First-principles data

With GGA-PBEsol, we obtain for TiSiO4 (titanium orthosilicate) (F-43m) a K0 of 117 GPa.
With PET-MAD-S 1.6+D3(BJ) (machine-learned potential), we obtain for a two-dimensional crystal of ordered HfSe1.5S1.5 (Pm) (3L) a cleaving energy of 0.3 J m-2.